{"formula": "BaLa2O4", "sg": "Fd-3m, No. 227", "xc": "PBEsol", "calculated band gap [eV]": 3.46}
{"formula": "CuCdAlS3", "sg": "Cm", "case": "-1% biaxial strain in the (001) plane", "xc": "HSE06", "calculated band gap [eV]": 1.94}
{"formula": "1T-PtS2", "case": "shear strain of +1.5% between the [1-100] and [0001] directions", "xc": "GFN1-xTB (tight binding)", "calculated band gap [eV]": 0.00, "expt.": "unstrained PtS2 (P-3m1): band gap 0.95 eV"}
{"formula": "MgZrIrCu", "sg": "F-43m, No. 216", "xc": "HSE06", "calculated band gap [eV]": 0.00}